1. zirconium niobium antimonide ZrNbSb (space group No. 139), (001) surface, 14.9 Å thick: PET-OMAD-S (machine-learned potential) surface energy 0.92 J/m2
2. magnesium beryllium phosphide MgBe2P2 (space group No. 164), (11-20) surface, 10.9 Å thick: HSE06 surface energy 0.93 J/m2
3. LaYCu2Si2 (space group P-3m1), (11-20) surface, 4.1 Å film: PET-OMat-S (machine-learned potential) (remark: doubtful: the cells may differ in a second way, such as a distortion that only some of them made, so their differences needn't come from the stated change) surface energy 1.25 J/m2
4. Ti-Co-Ni-Zn compound TiCoNiZn (space group No. 216), (110) surface, 10.2 Å thick: SevenNet-l3i5 (machine-learned potential) surface energy 1.49 J/m2
5. Co-Cu-Al compound CoCuAl2 (space group No. 225), (110) surface, 8.2 Å thick: SevenNet-0 (machine-learned potential) surface energy 1.12 J/m2
6. RhAg2F8 (space group C2/m), (100) surface, 9.6 Å film: SevenNet-0 (machine-learned potential) surface energy 0.18 J/m2
7. nickel zinc nitride Ni6Zn2N (space group No. 225), (111) surface, 12.5 Å thick: PET-OMat-S (machine-learned potential) surface energy 1.67 J/m2
8. rubidium strontium bismuth oxide RbSr2BiO5 (space group No. 71), (100) surface, 4.2 Å thick: HSE06 surface energy 0.58 J/m2